DFT results

- 4H-silicon carbide, Pt_Si center, 4H polytype, charge -2, spin 1, on the hexagonal site of Si, about C3v symmetry, nucleus: C with 4 Si at 1.87 to 1.90 Å, 4.78 Å from the atom with the most spin, mean of 6 alike: r2SCAN on HSE06 geometries (remark: the ground state is unsure; in a test radical the isotropic part was over 25% off the all-electron value) isotropic ¹³C hyperfine coupling a 11.0 MHz, axial ¹³C hyperfine coupling b (A∥ = a + 2b) 1.53 MHz
- cubic diamond (carbon), Cd_C center, charge +1, spin 3/2, about Td symmetry, nucleus: C with 4 C at 1.52 to 1.54 Å, 3.66 Å from the atom with the most spin, mean of 12 alike: HSE06 isotropic ¹³C hyperfine coupling a 2.19 MHz, axial ¹³C hyperfine coupling b (A∥ = a + 2b) 0.58 MHz, net spin on the atom (in its Voronoi cell) 0.010 electrons, net s spin on the atom (in its PAW sphere) 0.001 electrons, net p spin on the atom (in its PAW sphere) 0.007 electrons